Computed values

With r2SCAN, we obtain for Rh₄PdPt₅ (P4/mmm, No. 123) a magnetisation of 0.074 T and a spin polarisation at Fermi level of -1 %.
Calculations on Tl₂MnCr₃F₁₂ (R3̄m, No. 166) with r2SCAN+U yield a magnetisation of 0.20 T and a spin polarisation at Fermi level of 100 %.